Computed values

At the DFT (r2SCAN) level, a random alloy of Ga0.109Al0.891As (space group F-43m) shows a volume of 22.9 Å³/atom.
At the r²SCAN with HSE06 band edges level, a Zn antisite on the La site (ZnLa) in PdZnLa2O6 (space group P2_1/c) shows a zero phonon line (electron capture at charge 0) of 2.49 eV, a relaxation energy (electron capture at charge 0) of 0.51 eV, a mean phonon energy (electron capture at charge 0) of 51 meV, a lower bound on the Huang Rhys factor (electron capture at charge 0) of 9.9, a classical barrier to nonradiative capture (electron capture at charge 0) of 1.94 eV and an emission peak if radiative (electron capture at charge 0) of 1.98 eV.
According to r²SCAN with HSE06 band edges, P on S's site in Ag3AsS4 (space group Pmn21) (site 4b at 0.23 0.66 0.58) (remark: further charges may be stable) has a zero phonon line (hole capture at charge -1) of 0.98 eV, a relaxation energy (hole capture at charge -1) of 0.20 eV, a mean phonon energy (hole capture at charge -1) of 25 meV, a lower bound on the Huang Rhys factor (hole capture at charge -1) of 7.7, a classical barrier to nonradiative capture (hole capture at charge -1) of 0.79 eV and an emission peak if radiative (hole capture at charge -1) of 0.79 eV.
According to DFT (r2SCAN), a vacancy of S next to a vacancy of Zn in zinc-blende ZnS (space group F-43m) has a binding energy (positive if they attract) (v_S(+2) + v_Zn(-2) → v_S–v_Zn(0)) of 2.35 eV and a binding energy (positive if they attract) (v_S(0) + v_Zn(-2) → v_S–v_Zn(-2)) of 0.99 eV.